Computed values

* orthorhombic Y2ScIrAl3Sn2 [Amm2], cell parameters taken from Y2ScIrGa3Sn2: MS-PBEl average DOS within approximately ±0.2 eV of the Fermi level 0.280 states/eV per atom
* trigonal La3In2Ga [P-3m1], (11-20) biaxial strain, ε = -0.8%: GGA-PBEsol average DOS within approximately ±0.2 eV of the Fermi level 0.611 states/eV per atom, energy relative to the unstrained structure 1.366 meV per atom, ⟨σ∥⟩ (tension positive) -0.936 GPa
* tetragonal RuCoCuAl [P4mm], shear strain of +1.5% between the [001] and [110] directions: PBEsol+SOC average DOS within approximately ±0.2 eV of the Fermi level 1.177 states/eV per atom, highest spin moment of any atom 1.021 μB, maximum absolute m_orb over all atomic sites 0.066 μB
* BaPdSiGe2 [I4mm]: WC average DOS within approximately ±0.2 eV of the Fermi level 0.386 states/eV per atom
* orthorhombic Pt3NiZn [Cmcm], ferromagnetic order: GGA-PBEsol average DOS within approximately ±0.2 eV of the Fermi level 0.931 states/eV per atom, spin polarisation near the Fermi level -26.62 %, highest spin moment of any atom 0.560 μB
* NbB4 [Immm]: r2SCAN+SOC average DOS within approximately ±0.2 eV of the Fermi level 0.291 states/eV per atom
* rhombohedral CoAgBi6 [R-3]: HSE average DOS within approximately ±0.2 eV of the Fermi level 0.491 states/eV per atom, second-order elastic constant C11 64.19 GPa, second-order elastic constant C12 69.43 GPa, second-order elastic constant C13 44.74 GPa, second-order elastic constant C33 59.25 GPa, second-order elastic constant C44 20.31 GPa
* Ni7Cu2 [P-31m], at 4 GPa: r²SCAN average DOS within approximately ±0.2 eV of the Fermi level 1.066 states/eV per atom, spin polarisation near the Fermi level -70.04 %, highest spin moment of any atom 0.696 μB
* hexagonal Mn5Pt [P-62m], cell parameters taken from Mn5Ni: OFR2 average DOS within approximately ±0.2 eV of the Fermi level 1.120 states/eV per atom
* orthorhombic MnRu [Imma], cell parameters taken from VRu: BEEF-vdW average DOS within approximately ±0.2 eV of the Fermi level 1.054 states/eV per atom, average vF 2.985 10⁵ m/s, spin polarisation near the Fermi level 32.03 %, highest spin moment of any atom 3.083 μB
* tetragonal ZrNb5Ir2 [P-4m2]: N12 average DOS within approximately ±0.2 eV of the Fermi level 0.637 states/eV per atom
* tetragonal Ni5AlAs [P4/mmm]: r²SCAN average DOS within approximately ±0.2 eV of the Fermi level 0.185 states/eV per atom
* hexagonal Au [P6/mmm]: SOGGA average DOS within approximately ±0.2 eV of the Fermi level 0.261 states/eV per atom, average vF 14.65 10⁵ m/s
* tetragonal AgCu2I4 [P-42m], (110) biaxial strain, ε = -1%: HSE average DOS within approximately ±0.2 eV of the Fermi level 0.578 states/eV per atom
* trigonal TiMoReS6 [P3m1]: rVV10 average DOS within approximately ±0.2 eV of the Fermi level 0.463 states/eV per atom, highest spin moment of any atom 0.279 μB
* tetragonal Co3Cu5 [P4mm]: BLYP average DOS within approximately ±0.2 eV of the Fermi level 0.735 states/eV per atom, spin polarisation near the Fermi level -57.49 %, highest spin moment of any atom 1.587 μB